Calculated properties

When orthorhombic HgKNiO4Rb3 (#38) is calculated with PBE (remark: doubtful), the m_h* (harmonic average over directions) is 3.235 m_e. We ran HSE06 on K2ClBr (R-3m) and found that its theoretical E_g^dir is 6.140 eV. When the rhombohedral KS2Y(11-20) surface (#166) (film 4.0 angstroms in thickness) is calculated with PBE, the E_vac − E_CBM is 2.30 eV. We ran WC on the rutile hafnium(IV) oxide(001) surface (film 6.4 angstroms in thickness) and found that its E_vac − E_CBM is 2.22 eV. When HfO2 (phase not stated) is measured, the electron affinity is 2.7 eV. When a two-dimensional structure of rhombohedral Sb2SnTe4 (#166) (2-layer stack) is calculated with PBE+D2, the E_vac − E_VBM is 4.65 eV. We ran HSE06@PBE on a two-dimensional structure of Bi2S3Sb2Te3 (remark: doubtful) and found that its E_vac − E_CBM is 4.94 eV. When monoclinic ordered Sn0.2Si0.1Ge0.7 (#8) is calculated with LDA, the density of states N(E) averaged over approximately E_F ± 0.4 eV is 0.051 states/eV per atom. When the orthorhombic Mg5O6Zn(010) surface (#65) (film 19.0 angstroms in thickness) is calculated with r2SCAN, the surface energy is 1.08 J/m2. When the point defect N_O in rutile tin(IV) oxide (1-in-16 doping, with +2% equibiaxial strain parallel to (001)) is calculated with PBEsol, the ΔE_sub is 4.49 eV. When the monoclinic ordered Ga0.8Al0.2As(11-20) surface (#8) (film 4.0 angstroms in thickness) is calculated with HSE06@PBE, the E_vac − E_VBM is 5.70 eV. We ran PBEsol on In2GaAlSb4 (Pmm2) and found that its cell length a is 4.468 Å, its b-axis lattice constant is 8.938 Å and its length of lattice vector c is 6.336 Å. When the (001) surface of LuAgSe2 (P212121) (20.1 Å film) is calculated with HSE06@PBE, the theoretical energy band gap is 2.24 eV. When the point defect H_i^{0} in tetragonal Mg4N8Si3Sn (#81) (cell size N_atoms = 32) is calculated with PBEsol, the maximum host-atom displacement is 0.386 Å. We ran PBEsol on orthorhombic Al3CoCuRu (#38) (remark: doubtful: it includes the strain energy of another functional's geometry) and found that its ΔH_f is -0.51 eV per atom. We ran LAK on the point defect Ge_Si in tetragonal C2PbSi (#115) (substitution level 1/8) (remark: doubtful: it includes the strain energy of another functional's geometry) and found that its ΔE_sub is 0.96 eV. When the (11-20) surface of CdMnTe2 (R3m) (6.9 Å film) is calculated with PBE (remark: not the ground state), the E_vac − E_CBM is 4.38 eV.